{"compound": "orthorhombic Ga1 In1 O2", "space_group": "Pbca", "method": "r2SCAN", "high-frequency relative permittivity": 7.36, "frequency of the lowest-lying optic mode at the zone centre [cm^-1]": -29, "max. Gamma-point phonon frequency (incl. LO/TO splitting) [cm^-1]": 805}